## Sn1 Zr2 [No. 62]
r²SCAN+SOC results
formation energy: -0.54 eV/atom

## C1 Sc1 Se1 Y1 [No. 160]
HSE06 results
formation energy: -1.30 eV/atom

## In1 Ni4 Pd1 [No. 216]
BEEF-vdW results
remark: doubtful: it includes the strain energy of another functional's geometry
formation energy: -0.06 eV/atom

## Ge1 Mg1 Y1 [No. 139]
HSE06 results
remark: doubtful: it includes the strain energy of another functional's geometry
formation energy: -0.76 eV/atom

## Br2 Ca1 Hg1 [No. 166]
r²SCAN+SOC results
remark: doubtful: it includes the strain energy of another functional's geometry
formation energy: -1.72 eV/atom

## Co3 Ni1 [No. 139]
r2SCAN results
formation energy: -0.03 eV/atom

## As6 La5 Y1 [No. 12]
PET-OMAD-S (machine-learned potential) results
formation energy: -1.41 eV/atom

## Mo2 Nb1 Se6 [No. 8]
vdW-DF2 results
remark: doubtful: it includes the strain energy of another functional's geometry
formation energy: -0.51 eV/atom

## CaNi4Ge6 [I-42m]
BLYP results
remark: doubtful: it includes the strain energy of another functional's geometry
formation energy: -0.14 eV/atom

## Bi1 C2 Pb3 Sc8 [No. 38]
r2SCAN results
formation energy: -0.83 eV/atom

## SrZnBiSb [I4/mmm]
HSE06 results
remark: doubtful: it includes the strain energy of another functional's geometry
formation energy: -0.62 eV/atom

## Ta3Nb4C3N4 [P3m1]
HSE06 results
remark: doubtful: it includes the strain energy of another functional's geometry
formation energy: -0.90 eV/atom

## Ag5 Au1 Sn2 [No. 38]
SG4 results
remark: doubtful: it includes the strain energy of another functional's geometry
formation energy: -0.02 eV/atom

## Sc2Ni2Se7 [Fd-3m]
mBEEF results
remark: doubtful: it includes the strain energy of another functional's geometry
formation energy: -0.83 eV/atom

## Be5 Na2 P6 Zn3 [No. 8]
PBEsol results
formation energy: -0.26 eV/atom

## F7 H1 O2 V4 [No. 1]
r2SCAN results
formation energy: -2.77 eV/atom

## Ga2 In5 N7 [No. 119]
HSE06 results
formation energy: -0.06 eV/atom

## Hf1 S3 Se3 Ti1 Zr1 [No. 8]
BEEF-vdW results
formation energy: -1.39 eV/atom

## Ca2 La1 Mg3 [No. 123]
LDA results
remark: doubtful: it includes the strain energy of another functional's geometry
formation energy: -0.06 eV/atom

## BaHfS3 [R-3c]
r²SCAN+SOC results
remark: doubtful: it includes the strain energy of another functional's geometry
formation energy: -2.16 eV/atom

## VIr3 [P63/mmc]
r2SCAN results
formation energy: -0.55 eV/atom

## As1 Na3 S4 [No. 31]
PET-MAD-S 1.6 (machine-learned potential) results
formation energy: -0.90 eV/atom

## Ga1 Sc5 Te4 [No. 87]
PBEsol results
formation energy: -1.08 eV/atom

## LiBiZr2O6 [R3]
MACE-MPA-0 (machine-learned potential) results
formation energy: -2.72 eV/atom